First-principles data

At the PBE level, Os1 W2 (space group No. 140) shows a ΔHf of 0.3 eV atom⁻¹.
At the HSE06 level, F5 Hg2 In1 (space group No. 12) shows a ΔHf of -2.0 eV atom⁻¹.
Experimentally, CuF2 (P21/c) has a formation enthalpy of -540 kJ/mol, or -1.87 eV/atom (298 K). At the r²SCAN+rVV10 level, CuF2 (space group Pmmn) shows a ΔHf of -1.8 eV atom⁻¹.
At the r²SCAN+rVV10 level, Tl2BaHgSe4 (space group I222) shows a ΔHf of -0.9 eV atom⁻¹.
As measured, Co1 F3 (R-3c) has a formation enthalpy of -790 kJ/mol (298 K). At the r²SCAN+U level, Co1 F3 (space group No. 14) shows a ΔHf of -2.1 eV atom⁻¹.
At the r2SCAN level, Ir1 K2 La1 O6 (space group No. 225) shows a ΔHf of -1.8 eV atom⁻¹.
At the r2SCAN level, Cr2 S8 Tl1 V3 (space group No. 8) shows a ΔHf of -1.1 eV atom⁻¹.
According to r²SCAN+D4, F1 N1 S1 (space group No. 1) has a ΔHf of -0.5 eV atom⁻¹.
According to r2SCAN, PbZrO3 (space group Pnma) has a ΔHf of -2.6 eV atom⁻¹.
At the PBE level, Fe1 Ru1 Sb1 (space group No. 216) shows a ΔHf of 0.1 eV atom⁻¹.
According to r2SCAN, NiSiSe (space group P213) has a ΔHf of -0.3 eV atom⁻¹.
According to r2SCAN, Mo2 P3 (space group No. 187) has a ΔHf of -0.6 eV atom⁻¹.
According to r2SCAN, H6 Li2 Na1 Sr1 (space group No. 225) has a ΔHf of -0.3 eV atom⁻¹.
At the r²SCAN+rVV10 level, Li2 Mo3 N2 S4 (space group No. 8) shows a ΔHf of -1.0 eV atom⁻¹.
According to r2SCAN, I1 O4 Ta2 Te1 (space group No. 6) has a ΔHf of -2.3 eV atom⁻¹.
According to r2SCAN, LuIrZnSn (space group F-43m) has a ΔHf of -0.4 eV atom⁻¹.